Computed values

non-crystalline SiO<sub>2</sub> with 4.1 surface OH groups per square nanometer, reaction O-[C4H12NSi]* + MoF6 → O-MoF5* + [C4H12NSi]F at a full inhibitor layer of bis(dimethylamino)dimethylsilane (bound by SiMe2(NMe2)2 + H* → SiC4H12N* + C2H7N; 2.1 per nm²), supercell area of 1.45 nm² | HSE06-D3(BJ)//r2SCAN+rVV10 (remark: not checked against measurements; its electronic state is in doubt; one patch of a glass that a learned potential made; the slab has a lower form) | saddle-point energy relative to the isolated reactants 1.79 eV | activation barrier from the adsorbed state 2.30 eV | E(separated products) − E(separated reactants) 0.21 eV